formula & case & functional & remark & result \\
\hline
Si-doped Σ3 (112)[1-10] symmetric tilt grain boundary in bcc Mo & substituting for Mo 1.4 Å from the boundary plane, one solute atom per 0.73 nm² & DFT (r2SCAN) & this method missed its lab check & segregation energy ΔE$_{seg}$ from a bulk Mo substitutional site (negative if bound) -0.19 eV \\
gas-phase reaction MoOCl3 + SiH4 → Mo(O)HCl2 + SiH3Cl & - & CCSD(T)//PBE0-D3(BJ) & not checked against measurements & one-step barrier height in enthalpy at 298 K with respect to the free reactants 51.0 kJ/mol \\